We ran HSE06 hybrid DFT on InGaS3 in P6_1 (-4.5% uniaxial strain along [0001]) and found that its volume is 23.7 Å³/atom.
When Co0.25Ni0.75 (alloy, Fm-3m) is measured, the saturation moment per atom is 0.89 μB. We ran r²SCAN+rVV10 on CoNi3 in I4/mmm and found that its net magnetic moment is 1.03 μB/atom.
When ScZrN2 in P4/mmm is calculated with DFT-LDA, the density of states within about 0.2 eV of the Fermi level is 0.226 states/eV per atom and the mean Fermi velocity is 8.622 10⁵ m/s.
We ran DFT (PBEsol) on MoAu7 in P-6m2 and found that its density of states within about 0.2 eV of the Fermi level is 0.642 states/eV per atom, its shear modulus (Hill average) is 39.32 GPa, its Young's modulus (Hill average) is 110.2 GPa, its elastic constant C11 is 229.6 GPa, its elastic constant C12 is 172.6 GPa and its elastic constant C13 is 144.7 GPa.